Simulation summary

The (100) surface of ZnMo2O4 (Fd-3m) (ending in Zn over Mo2O4, from the bulk band edges) was studied in r2SCAN+U, where its electron affinity equals 2.6 eV.
A dilute Y solute on W's site in delta-WN (P-6m2) was studied in DFT (r2SCAN) (remark: with a chemical potential of 0.0 eV for the replaced atom), where its heat of solution from its element equals -3.12 eV.
A random alloy of Co2FeGa0.5Si0.5 (Fm-3m) was studied in DFT (r2SCAN), where its mean nearest neighbour distances (Co–Ga) equals 2.46 Å and its mean nearest neighbour distances (Co–Si) equals 2.41 Å.
The (1 0 0) face of Ca5Pt2 intermetallic (C2/c) (top layer Ca, then Pt) was studied in DFT (r2SCAN), where its outer atoms move out from slab middle (Ca) equals -0.10 Å.
Within r2SCAN+rVV10 with HSE06 band edges, N substituting for Se (N_Se) in Ba2SiSe4 (P21/m) (Wyckoff 4f, x = 0.01, y = 0.51, z = 0.28) (remark: further charges may be stable) is found to have a unpaired electrons (charge 0) of 1 and a unpaired electrons (charge -1) of 0.00.
The (10-12) surface of RhB (P63/mmc) (ending in Rh over 2 B) was studied in DFT (r2SCAN), where its surface energy equals 2.0 J/m².
Within DFT (r2SCAN), the (10-10) face of SrAg5 intermetallic (P6/mmm) (top layer a half layer of Ag, then 2 Ag) is found to have a work function of 4.2 eV.
An Au vacancy (V_Au) in silver gold oxide AgAuO2 (P21/c) was studied in r2SCAN with HSE06 band edges (remark: further charges may be stable), where its transition level above valence band (+1/-1) equals 0.27 eV and its transition level below conduction band (+1/-1) equals 1.55 eV.
Cl substituting for O (Cl_O) in ordered Sn0.25Ge0.75O2 (Immm) (crystallographic position 4j, x/a = 0.5, y/b = 0, z/c = 0.31) was studied in hybrid DFT (HSE06) (remark: further charges may be stable), where its transition level above valence band (+1/0) equals 3.28 eV and its transition level below conduction band (+1/0) equals 0.02 eV.
Within DFT (r2SCAN), the barium palladium oxide Ba3Pd20O40 (Cm) is found to have a magnetic moment of 0.1 μB per atom.
Within DFT (r2SCAN), Si substituting for B adjacent to Be substituting for B (Si_B–Be_B) in cubic BAs (F-43m) is found to have a binding energy (positive if they attract) (Be_B(-1) + Si_B(+1) → Be_B–Si_B(0)) of 0.48 eV.
The (100) surface of Ni2VAl (Fm-3m) (ending in VAl over 2 Ni) was studied in DFT (r2SCAN), where its work function equals 4.3 eV.
Mg substituting for In (Mg_In) in bixbyite In2O3 (Ia-3) was studied in hybrid DFT (HSE06), where its transition level above valence band (0/-1) equals 0.76 eV and its transition level below conduction band (0/-1) equals 1.84 eV.
Within DFT (r2SCAN), the (0 1 0) face of Fe2Ni intermetallic (Cmcm) (top layer FeNi, then 2 Fe) is found to have a moment within spheres of topmost atoms (Fe) of 3.21 μB and a moment within spheres of topmost atoms (Ni) of 0.85 μB.
Within r2SCAN+rVV10 with HSE06 band edges, interstitial H in PtN2S2 (C2/m) is found to have a unpaired electrons (charge +1) of 0.00, a unpaired electrons (charge 0) of 1 and a unpaired electrons (charge -1) of 0.00.
Cu substituting for Mg (Cu_Mg) in cubic Mg2Si was studied in r2SCAN with HSE06 band edges, where its unpaired electrons (charge 0) equals 1 and its unpaired electrons (charge -1) equals 0.00.
The (001) surface of La2CuGe6 (Amm2) (ending in La over Ge, Ge, La and Cu) was studied in DFT (r2SCAN), where its work function equals 2.5 eV.
Dy substituting for Sr (Dy_Sr) in strontium aluminum oxide Sr2Al2O5 (Ima2) (growth conditions most conducive to defect formation) was studied in r2SCAN with HSE06 band edges, where its formation energy with Fermi level in mid gap equals -1.25 eV.
A random alloy of CuAlxB1−xSe2 (x = 0.893) (I-42d) was studied in DFT (r2SCAN), where its mean nearest neighbour distances (Al–Se) equals 2.40 Å and its mean nearest neighbour distances (B–Se) equals 2.13 Å.
a SiC(10-12) slab (P63mc) (top layer C, then Si (out of SiC), C, C, a half layer of Si, Si (out of SiC), SiC (out of SiC2), C, C, 2 Si, Si (out of SiC), 2 C, C, Si, 2 Si (out of Si2C) and SiC, from the bulk band edges) was studied in DFT (r2SCAN), where its electron affinity equals 3.9 eV. As measured, SiC (4H, P63mc) has an electron affinity of 3.55 eV.
Within hybrid DFT (HSE06), a H interstitial defect adjacent to a Sc vacancy (H_i–V_Sc) in cubic Sc2O3 (Ia-3) is found to have a transition level above valence band (0/-2) of 1.50 eV, a transition level below conduction band (0/-2) of 4.20 eV, a transition level above valence band (-2/-4) of 5.16 eV and a transition level below conduction band (-2/-4) of 0.53 eV.
Within DD-RSH-CAM, P substituting for Si (P_Si) in HP-clinoenstatite MgSiO3 is found to have a transition level above valence band (+1/-1) of 6.72 eV and a transition level below conduction band (+1/-1) of 2.27 eV.
N substituting for O (N_O) in Na2BeSiO4 (P21/c) (4e site at (0.44, 0.17, 0.93), most favorable growth conditions for the defect) was studied in r2SCAN with HSE06 band edges (remark: further charges may be stable), where its formation energy with Fermi level at valence band top (charge 0) equals 2.14 eV and its formation energy with Fermi level at valence band top (charge -1) equals 5.24 eV.
The (1 1 0) face of titanium ruthenium germanide TiRuGe (Ima2) (top layer Ti, then Ru) was studied in DFT (r2SCAN), where its work function equals 4.1 eV.